Simulation summary

With r2SCAN, we obtain for YSc3O6 (space group Ia-3) a dω/dP of the highest-frequency phonon of 4.7 cm-1/GPa, a mode Grüneisen parameter of the highest-frequency phonon of 1.26, a lowest mode Grüneisen constant from 50 cm-1 upwards of -1.9 and a K of 175 GPa.

Calculations on BaSn2O3 (space group Cmcm) with r2SCAN yield an average phonon frequency of the Ba atoms of 85 cm^-1, an average phonon frequency of the Sn atoms of 143 cm^-1 and an average phonon frequency of the O atoms of 354 cm^-1.

With r2SCAN + spin-orbit coupling, we obtain for n-type carriers in AgVF6 (space group P4_2/mcm, tetragonal) (remark: The undoped crystal's own electrons and holes change the coefficient by 10 μV/K or more up to 10¹⁹ per cm³ at 900 K, and the second set's often at heavier doping and lower temperature too. Those values, of which some even have their sign reversed, hang on the gap, and on giving electrons and holes the same relaxation time. r2SCAN usually makes a gap too narrow. HSE06 gives these bands a gap of 2.40 eV; The electrons are so heavy that they may hop rather than move in bands, which the calculation assumes) a Seebeck coefficient (1e+18 cm⁻³ doping, 600 K) of -890 uV/K, a Seebeck coefficient (1e+19 cm⁻³ doping, 600 K) of -700 uV/K, a Seebeck coefficient (1e+20 cm⁻³ doping, 600 K) of -502 uV/K and a Seebeck coefficient (1e+21 cm⁻³ doping, 600 K) of -303 uV/K.

With HSE06 + spin-orbit coupling, we obtain for In2Te3 (space group I4_1md, tetragonal) a ratio of a-axis electrical conductivity to relaxation time at 900 K without doping of 0.00022 ×10¹⁸ per Ω m s and a σ_cc/τ at zero doping and T = 900 K of 0.00014 ×10¹⁸ per Ω m s.

With r2SCAN + spin-orbit coupling, we obtain for holes in RbLaO2 (space group R-3m) a maximum power factor divided by relaxation time at 300 K of 26 ×10¹⁰ W/(m K² s), a maximum power factor divided by relaxation time at 600 K of 43 ×10¹⁰ W/(m K² s) and a maximum power factor divided by relaxation time at 900 K of 47 ×10¹⁰ W/(m K² s).

Calculations on Hf2RuPdSb2 (space group I-42d, tetragonal) with r2SCAN yield a highest polar LO phonon frequency of 245 cm^-1.

Calculations on MgZn4Se5 (space group P3m1, trigonal) with r2SCAN yield a peak center of the strongest Raman line of 53 cm^-1, a strongest Raman peak area as % of total spectral area of 28, a differential Raman cross section per unit volume of the strongest line of 21 ×10⁻⁹ per cm per sr, a Raman efficiency (total) of 74 ×10⁻⁹ per cm per sr and a mean ε_∞ of 5.86.

With r2SCAN+U+rVV10, we obtain for Rb2NiCl6 (space group Fm-3m, cubic) (T = 300 K) a frequency at which the normalised accumulated lattice thermal conductivity for 100 nm crystallites reaches 50% of 43 cm^-1 and a frequency at which the normalised accumulated lattice thermal conductivity for 100 nm crystallites reaches 90% of 73 cm^-1.